Computed values

- Au2O3 [Fdd2]: r2SCAN calculated band gap 1.30 eV
- LaRhS3 [Pnma, no. 62]: PBE volume 20.1 Å³ per atom